Simulation summary

When migration of the He interstitial in tetragonal Ru-Al compound Ru₂Al₃ (space group No. 139) (at the highest saddle for diffusion within the (001) plane, He next to 2 Al) is calculated with r²SCAN, the minimum He-Al distance is 1.68 Å, the distance between the He atom and the closest Al site of the perfect lattice is 1.35 Å and the He hop length is 2.29 Å.